Benchmark for tolbachite (CuCl2)

### Cohesive energy
| source | value | notes |
|---|---|---|
| measured | 2.85 eV per atom | heats of formation |
| measured | 192.4 kcal/mol, or 2.781 eV per atom | 298 K |
| r²SCAN | 2.92 eV/atom | calculated |
| r2SCAN+rVV10 | 3.06 eV/atom | calculated |

### Static dielectric constant
| source | value | notes |
|---|---|---|
| measured | 10 | at 3 MHz |
| r2SCAN+rVV10 and HSE06 | 5.92 | calculated |

### Lattice thermal conductivity at 300 K
| source | value | notes |
|---|---|---|
| measured | 5.4 W/(m K) | thermal conductivity, monoclinic, polycrystal, 298 K |
| r2SCAN+rVV10 | 5.2 W/(m K) | calculated |